## bare TiN(100), surface N atom (bonded to 5 Ti, and to Si of the adsorbate; 0.4 Å above the adsorbate-free surface's top heavy atom) beside intact adsorbed SiBr4, coverage 0.86 per nm²
r2SCAN on r2SCAN+rVV10 geometries results
remark: partly dissociated, with a bond stretched by over 18%; at best metastable, as a reacted form is lower
Bader atomic charge q(N) in the electronic ground state: -1.99 e
Q<sub>Bader</sub> of N (final state, incl. core-hole charge): -1.62 e